DFT results

When Tl8Si3Te3Se7 (space group P1, No. 1) is calculated with DD-r2SCANH with spin-orbit coupling, the energy by which the lowest direct gap exceeds the band gap with the DD-r2SCANH functional is 0.07 eV.